Computed values

Task: estimate the transition-state theory on HSE06-D3(BJ)//r2SCAN+rVV10 with a CCSD(T) cluster correction result for the etch step (*Si)2(*SiCl)SiCl + H2O(g) → (*Si)2(*SiCl)Si(OH) + HCl(g) (H2O replacing Cl) on Si(100)(2×1) with two Cl atoms per dimer (one on each Si) (1.18 nm² slab model) (remark: r2SCAN+rVV10 missed its lab check on barriers).
Answer: log10 of the rate of crossing the barrier in s⁻¹ (from the gas at 1 Torr, per free site, 25 °C) -9.4, log10 of the rate of crossing the barrier in s⁻¹ (from the gas at 1 Torr, per free site, 250 °C) -4.6, log10 of the rate of crossing the barrier in s⁻¹ (from the gas at 1 Torr, per free site, 600 °C) -1.9, log10 of the rate constant of crossing the barrier in s⁻¹ (from the adsorbed state, 25 °C) -3.3 and log10 of the rate constant of crossing the barrier in s⁻¹ (from the adsorbed state, 250 °C) 3.2

Q: What does transition-state theory on rev-vdW-DF2//r2SCAN+rVV10 give for the etch step (*O)2SiF2 + CHF3(g) → (*O)SiF3 + *OCHF2 (CHF3 breaking the Si-O back bond) on α-quartz SiO2(0001) with 9.7 F per nm² (1.44 nm² cell) (remark: r2SCAN+rVV10 missed its lab check on barriers)?
A: The log10 of the rate of crossing the barrier in s⁻¹ (from the gas at 1 Torr, per free site, 25 °C) is -45.9, the log10 of the rate of crossing the barrier in s⁻¹ (from the gas at 1 Torr, per free site, 250 °C) is -25.9, the log10 of the rate of crossing the barrier in s⁻¹ (from the gas at 1 Torr, per free site, 600 °C) is -15.0, the log10 of the rate constant of crossing the barrier in s⁻¹ (from the adsorbed state, 25 °C) is -37.5 and the log10 of the rate constant of crossing the barrier in s⁻¹ (from the adsorbed state, 250 °C) is -16.8.

Q: What does transition-state theory on ωB97M-V//r2SCAN+rVV10 give for the reaction Si-H* + HfCl4 → Si-HfCl3* + HCl (ligand exchange on a hydrogen-ended surface) on H/Si₀.₅Ge₀.₅(100)-(2×1) with 1 H on every dimer atom (lateral cell area of 1.22 nm²) (remark: not checked against measurements; one random arrangement of the alloy; the products lie above the transition state)?
A: The log10 of the rate of crossing the barrier in s⁻¹ (from the gas at 1 Torr, per free site, 100 °C) is -15.4, the log10 of the rate of crossing the barrier in s⁻¹ (from the gas at 1 Torr, per free site, 200 °C) is -11.7, the log10 of the rate of crossing the barrier in s⁻¹ (from the gas at 1 Torr, per free site, 300 °C) is -9.3, the log10 of the rate of crossing the barrier in s⁻¹ (from the gas at 1 Torr, per free site, 400 °C) is -7.6, the log10 of the rate constant of crossing the barrier in s⁻¹ (from the adsorbed state, 100 °C) is -10.7 and the log10 of the rate constant of crossing the barrier in s⁻¹ (from the adsorbed state, 200 °C) is -5.6.